DFT results

* the gas-phase reaction CaCl2 → CaCl + Cl: PBE0-D3(BJ) Ca-Cl distance to the leaving ligand in the reactant 2.451 Å, total Wiberg-Mayer bond order to the leaving ligand 0.36, relaxed force constant of the bond that breaks 149 N/m, Bader charge on the leaving ligand in the reactant -0.82 e, electronic dissociation energy to unrelaxed fragments 480 kJ/mol
* c-BN, B monovacancy, most stable configuration of each charge state: r²SCAN (remark: not checked against measurements) lowest principal value of the elastic dipole (positive if it expands the crystal) (charge -1, Fermi level at the valence band top) 1.0 eV, middle principal value of the elastic dipole (positive if it expands the crystal) (charge -1, Fermi level at the valence band top) 1.8 eV, highest principal value of the elastic dipole (positive if it expands the crystal) (charge -1, Fermi level at the valence band top) 9.2 eV
* organosilicate glass (SiCOH) with two methyl groups to three Si (modelled as Si27C18O45H54), reaction Si-O + HF → Si-F + H-O of one molecule with one Si-O bond, at one 1.63 Å bond picked as typical, with the attacked Si bonded to 3 O and 1 C, and the leaving O to 2 Si at an angle of 148° to the bond, in the product: r2SCAN+rVV10 (remark: the glass is a bond-switching model) Bader charge of the attacked Si 3.17 e, Bader charge of the leaving O -1.47 e, Bader charge of the molecule's F -0.86 e, Bader charge of the transferred H 0.66 e
* amorphous TiO2 with 4.1×10¹⁴ OH/cm², reaction O-[C6H11]* + MoCl5 → O-MoCl4* + [C6H11]Cl at a full inhibitor layer of 3-hexyne (bound by hexyne + H* → C6H11*; 2.7 per nm²), less one molecule per cell,, 1.46 nm² slab cell, gas phase at 10 Pa: transition-state theory on HSE06-D3(BJ)//r2SCAN+rVV10 (remark: not checked against measurements; an unconfirmed saddle; one patch of a glass that a learned potential made; with estimated vibrations) log10 of the rate constant of the reaction from the adsorbed state in s⁻¹ (400 °C) -0.2
* Mo(CH2CHCH2)(CO)* dissociation into Mo(CH2CHCH2)* and CO* on Mo(111): rev-vdW-DF2 (remark: this method missed its lab check; the saddle has no imaginary mode on a rigid slab) activation barrier from the adsorbed reactant 0.06 eV
* bare W(110) versus amorphous SiO2 with 4.1 OH per nm², initial uptake of TaCl5 after the inhibitor aniline (100 Pa; a layer with a one-molecule gap in each cell wherever it stays), precursor at 10 Pa: transition-state theory on optB88-vdW//r2SCAN+rVV10 (no better than guessing on published processes) (remark: r2SCAN+rVV10 missed its lab check on sticking probabilities; first steps on ideal surfaces, not a film's selectivity; one patch of a glass that a learned potential made; the slab has a lower form; this approach missed its lab check on selectivity; uptake on W(110) may be too high) log10 of the uptake rate on W(110) over that on SiO2 (250 °C) 0.0, log10 of the uptake rate on W(110) over that on SiO2 (400 °C) 0.1, log10 of the uptake rate on W(110) over that on SiO2 (550 °C) 0.2
* bare RuAl(110) surface, C atom (in C8H12Pt; bonded to 2 H and Pt, and to Ru of the surface) of reacted Pt(MeCp)Me3 (split into C8H12Pt (on Al and Ru), CH3 (on Al and Ru) and H (on Ru)), coverage = 1.00/nm2: r2SCAN+rVV10 (remark: other products may be lower) bond length C-H 1.09 Å, bond length C-Pt 1.98 Å, bond length C-Ru (to the surface) 2.09 Å, height above the adsorbate-free surface's top heavy atom 2.3 Å
* O-vacancy defect near the interface of an amorphous HfO2 film on amorphous In3GaZn2O8, 0.4 Å from interface 1 in a-HfO2, coordinated by 2 Hf, 1 In and 1 Zn: TASK (remark: one site in one model; a metastable level in HSE06; the same calculation in HSE06 missed its lab check) transition level above valence band of amorphous In3GaZn2O8 (+1/0) 1.04 eV
* the gas-phase dissociative electron attachment e⁻ + SeOBr2 → SeBr2 + O⁻: PBE0-D3(BJ)//ωB97X-D3(BJ) (remark: not checked against measurements) thermochemical threshold energy at 0 K 2.16 eV
* the reaction AlF2* → AlF* + F* on Al-terminated Al3Ti(110): rev-vdW-DF2 (remark: this method missed its lab check) activation barrier from the adsorbed reactant 0.59 eV
* a single Hf adatom on Cu(100): r2SCAN+rVV10 energy change on exchange with a surface atom -1.174 eV
* gaseous Hf(NEtMe)2, name: bis(ethylmethylamido)hafnium: ωB97M-V//ωB97X-D3(BJ) (remark: not checked against measurements; more diffuse functions might bind the anion more) adiabatic electron affinity 0.02 eV, anion vertical detachment energy 0.14 eV
* amorphous SiO2 with 4.1×10¹⁴ OH/cm², full inhibitor layer of (diethylamino)trimethylsilane (bound by SiMe3(NEt2) + H* → SiC3H9* + C4H11N), 1.45 nm² supercell, coverage of 2.8 molecules/nm²: r2SCAN+rVV10 (remark: one patch of a glass that a learned potential made; the slab has a lower form) mean length of the Si-O bonds to the surface 1.67 Å, mean Bader charge of a molecule's largest adsorbed fragment 0.87 e, change in the cell's dipole moment from the uninhibited surface (positive if its positive end points outward) 0.54 e Å
* rutile NiF2: rev-vdW-DF2 (remark: open d shells are described poorly without a U) shortest F-F distance 2.604 Å, shortest F-Ni distance 2.000 Å, shortest Ni-Ni distance 3.081 Å
* F_O defect in a-In-Ga-Zn-O with a cation ratio of In:Ga:Zn = 2:2:1, original O-site coordination: 1 Ga + 2 In at 1.86, 2.09 and 2.23 Å, respectively: DD-PBE0 (remark: a learned potential made the glass; not checked against measurements; one site in one model) transition level below conduction band (+1/-1) -0.31 eV
* gas-phase dissociative ionization e⁻ + IrCp(CO)(NMe3) → IrCp(CO)⁺ + NMe3 + 2 e⁻: r2SCAN-D4//ωB97X-D3(BJ) (remark: not checked against measurements) thermochemical threshold energy at 0 K 8.69 eV